Within DFT (PBEsol), the (110) surface of FeCoB (Fmmm) (5.3 Å film) is found to have a mean nearest-neighbour (NN) spacing of 2.029 angstrom, a separation of the film's two opposite outermost atomic planes of 4.629 angstrom and a min. internuclear distance of 1.961 angstrom. CuO (P4_2/mmc) was studied in DFT (r2SCAN), where its electronic DOS in a window of about ±0.4 eV centered on the Fermi energy equals 0.566 states/eV per atom.